## MgRhGa2 (Cmcm)
r2SCAN results
shear modulus: 54 GPa
Young's modulus: 137 GPa

## hexagonal CsScF4 (No. 189)
r2SCAN results
shear modulus: 15 GPa
Young's modulus: 38 GPa

## pyrochlore yttrium pyrogermanate (No. 227)
r2SCAN+rVV10 results
shear modulus: 126 GPa
Young's modulus: 318 GPa

## monoclinic CaTiTeO6 (No. 14)
r2SCAN results
shear modulus: 60 GPa
Young's modulus: 154 GPa

## triclinic Ba3Fe3N5 (No. 2)
r2SCAN results
shear modulus: 34 GPa
Young's modulus: 88 GPa

## tetragonal Y4O4TeF2 (No. 139)
r2SCAN results
shear modulus: 51 GPa
Young's modulus: 132 GPa

## Pb3BiIr4O14 (R-3m)
r2SCAN results
shear modulus: 100 GPa
Young's modulus: 253 GPa

## hexagonal Y7HfB16 (No. 191)
r2SCAN results
shear modulus: 167 GPa
Young's modulus: 381 GPa